DFT results

r2SCAN gives a regular Si-O bond near the interface of HfO2/nitrided SiO2 on Si(001) (1.4 Å into the amorphous SiO2 from interface 2, the first interface of SiO2 with HfO2, total charge 0, reaction: Si-O + H2 → Si-H + H-O) (remark: one path at one site in one model; an end point may not be fully relaxed; the path dips below its start; the reactants have a lower arrangement; not checked against measurements) an activation energy of the forward reaction of 2.08 eV and a ΔE = E_final − E_initial of 1.57 eV.
HISS predicts that an undercoordinated Si atom (two bonds to O, one to Si, one dangling) near the boundary between SiO2 and the (110) surface of Si0.75Ge0.25 strained to a Si substrate (1.4 Å into the amorphous SiO2 from interface 1, total charge 0, reaction: Si• + H2S → Si-SH + H) (remark: one path at one site in one model; the bonds that change differ from those named; the released atom ends up bonded, not free; an end point may not be fully relaxed; more than one step, with one saddle converged; the path dips below its start; not checked against measurements) has an activation energy of the forward reaction of 0.30 eV.
r2SCAN gives an O vacancy near the interface of SiO2 on the polar faces of 4H-SiC (model 3) (0.6 Å into the amorphous SiO2 from interface 2, the C face, (000-1), of 4H-SiC against SiO2, total charge +1, reaction: among the atoms of Si-H-C, a step that breaks C-H and Si-H and forms C-Si and O-H) (remark: one path at one site in one model; a more direct path may be much lower; the reactants have a lower arrangement; not checked against measurements) an activation energy of the forward reaction of 0.65 eV.
HISS gives a dangling bond on an As atom bonded to one Al, one Ga and one In, near the interface of Al2O3 with As-terminated In0.5Ga0.5As(001) (1.1 Å into the In0.5Ga0.5As from interface 1, the upper As-terminated (001) face of In0.5Ga0.5As against Al2O3, total charge 0, reaction: As-H + H2O → As-OH + H2) (remark: one path at one site in one model; an end point may not be fully relaxed; may include a change elsewhere in the stack; more than one step, with one saddle converged; not checked against measurements) an activation energy of the forward reaction of 1.85 eV.
HISS predicts that a Ge dangling bond backed by two Si and one Ge near the interface of SiO2 on relaxed Si0.25Ge0.75(001) (0.9 Å into the Si0.25Ge0.75 from interface 1, total charge 0, reaction: Ge-H + H′2 → Ge-H′ + HH′) (remark: one path at one site in one model; the same calculation in HSE06 missed its lab check) has an activation energy of the forward reaction of 3.24 eV.
r2SCAN predicts that an N dangling bond (backed by two Si) near the interface of nitrided SiO2 on Si(110) (0.3 Å into the amorphous SiO2 from interface 2, total charge 0, reaction: N-H → bare N + H on a nearby anion) (remark: one path at one site in one model; not checked against measurements) has an activation energy of the forward reaction of 2.30 eV.
r²SCAN+rVV10 gives a Ge dangling bond (backed by two Si and one Ge) near the interface of SiO2 on relaxed Si0.5Ge0.5(001) (1.4 Å into the Si0.5Ge0.5 from interface 1, total charge 0, reaction: Ge-Cl + H2O → Ge-OH + HCl) (remark: one path at one site in one model; an end point may not be fully relaxed; more than one step, with one saddle converged; not checked against measurements) an activation energy of the forward reaction of 0.85 eV.
HISS predicts that a Ge dangling bond (backed by two Ge and one O) near the interface of GeO2 on Ge(001) (0.9 Å into the Ge from interface 1, total charge -1, reaction: Ge-H → H in one of that atom's back bonds) (remark: one path at one site in one model; a carrier stays in the bands, so the reacting atoms have another charge; not checked against measurements) has an activation energy of the forward reaction of 1.64 eV, a reverse barrier of 0.70 eV and a ΔE = E_final − E_initial of 0.94 eV.